Task: estimate the r2SCAN+U result for elpasolite Rb2NaVF6.
Answer: shear modulus 27 GPa and Young's modulus 68 GPa

Task: estimate the r2SCAN+rVV10 result for K3VSe4 [Pnma].
Answer: calculated electronic band gap 1.41 eV

Q: What does r²SCAN give for ScPt3B2 [P6/mmm] (no spin)?
A: The mass per unit volume is 13.34 g cm⁻³, the cohesive energy of the solid is 6.09 eV per atom and the DOS(E_F) is 0.65 per eV per atom.

Q: What does r²SCAN give for NbW3B2 [Fmm2]?
A: The enthalpy of formation is -0.34 eV per atom.

Task: estimate the r2SCAN+rVV10 result for H3SiAsO6 [No. 173].
Answer: enthalpy of formation -1.63 eV per atom

Task: estimate the r2SCAN+rVV10 result for BiTh2ON [No. 67] (species: O2).
Answer: energy released on O2 uptake 10.06 eV per molecule and O2 uptake by weight in the first reaction step 2.3 %

Task: estimate the optB86b-vdW result for PHI2 [P-1].
Answer: net spin moment 0.00 μ_B/atom

Q: What does DD-RSH-CAM with spin-orbit coupling give for RbCdSb [No. 194]?
A: The calculated electronic band gap is 0.75 eV.

Task: estimate the PBE+U result for BFO (BiFeO3) [No. 198].
Answer: enthalpy of formation -1.47 eV per atom

Task: estimate the r²SCAN result for VRh [Pm-3m].
Answer: enthalpy of formation -0.30 eV per atom

Q: What does r²SCAN give for Mg3Pd [No. 63]?
A: The net spin moment is 0.00 μ_B/atom.

Task: estimate the r²SCAN result for Zr5AlSn2 [I4/mcm].
Answer: atomic volume 21.8 A^3/atom

Q: What does r²SCAN give for RbIn2SbO6 [No. 12]?
A: The enthalpy of formation is -1.77 eV per atom.

Task: estimate the a learned potential, on a structure that the potential relaxed and DFT didn't result for Cs3P7 [No. 76].
Answer: equilibrium volume V_0 from ML force field relaxation only (no DFT relaxation) 32.82 A^3/atom

Task: estimate the r2SCAN+rVV10 result for Tl2F3 [No. 14].
Answer: mass per unit volume 7.91 g cm⁻³ and cohesive energy of the solid 3.45 eV per atom

Task: estimate the r²SCAN result for LiCuRh2Te4 [No. 164].
Answer: enthalpy of formation -0.46 eV per atom

Task: estimate the DD-r2SCANH with spin-orbit coupling result for ordered Mg0.25Zn0.75Te [No. 215].
Answer: energy by which the lowest direct gap exceeds the band gap with the DD-r2SCANH functional 0.00 eV

Q: What does PBE0 give for NaSiBO4 [No. 29]?
A: The electronic band gap at the PBE0 level is 8.36 eV.

Task: estimate the r2SCAN+U result for orthorhombic CaVO3.
Answer: mass per unit volume 4.29 g cm⁻³ and formation energy ΔE_cp relative to the most competing phases -3 meV per atom
In experiments on it, the density is 4.291 g/cm³ (perovskite type, X-ray cell volume).

Q: What does r²SCAN give for Th2Ta3O11 [No. 8]?
A: The atomic volume is 13.7 A^3/atom.

Task: estimate the HSE06 result for AgCuInGaSe4 [I-4].
Answer: calculated electronic band gap 1.04 eV

Task: estimate the r²SCAN result for CsCrF3 [No. 152].
Answer: maximum on-site magnetic moment 3.06 μ_B, magnetization 0.56 T and energy gain of the FM state over the most stable alternative spin configuration 19 meV per magnetic atom

Task: estimate the r²SCAN result for LuOF [P4/nmm].
Answer: atomic volume 13.0 A^3/atom

Task: estimate the PBE result for LuNbCo2Sb2 [I-42d].
Answer: atomic volume 18.8 A^3/atom